DFT results

Calculations on surface-bound Al(C2H5)Cl on aluminum-terminated Al3Ti(110) with rev-vdW-DF2 yield a shortest bond from adsorbate Al to surface Ti of 2.68 Å, a shortest bond from adsorbate Al to surface Al of 2.87 Å, a shortest bond from adsorbate Cl to surface Al of 2.38 Å, a Al-C bond length within the adsorbate of 1.99 Å, a longest C-H bond length within the adsorbate of 1.11 Å and a C-C bond length within the adsorbate of 1.54 Å. Calculations on Al(CH3CH(CH2)CH3)I adsorbed on Al-terminated γ-TiAl(110) with rev-vdW-DF2 (remark: some starts fell apart, so it may be short-lived) yield a shortest bond from adsorbate Al to surface Ti of 2.66 Å, a shortest bond from adsorbate Al to surface Al of 2.85 Å, a shortest bond from adsorbate I to surface Al of 2.75 Å, a Al-C bond length within the adsorbate of 2.00 Å, a longest C-C bond length within the adsorbate of 1.54 Å and a Al-I bond length within the adsorbate of 2.90 Å.